Simulation summary

(010) Mg2Y3Au3In surface [Amm2, orthorhombic], 19.5 Å film; r²SCAN; work function Φ 3.5 eV
YPd2Au8, (100) slab, about 7 Å thick (on the ordered crystal's own axes), with Ag for the outermost Au; HSE06 (remark: doubtful); work function Φ 4.5 eV
(100) LuZnSn2 surface [P4/nmm, tetragonal], 6.4 Å film; r²SCAN; work function Φ 4.3 eV
ZnAl3, (110) slab, about 8 Å thick ({100} on the underlying cubic axes); LDA; work function Φ 4.6 eV
(001) PdAsS surface [P213, cubic], 5.9 Å film; PBEsol; work function Φ 5.1 eV
Fe2Al, (0001) slab, about 10 Å thick ({111} on the underlying cubic axes); mBEEF; work function Φ 4.0 eV
CV2, (110) slab, about 7 Å thick; PBEsol; work function Φ 3.2 eV
Ni5SnAs2, (001) film, about 11 Å thick (on the ordered crystal's own axes), with P for the outermost As; r²SCAN; work function Φ 5.3 eV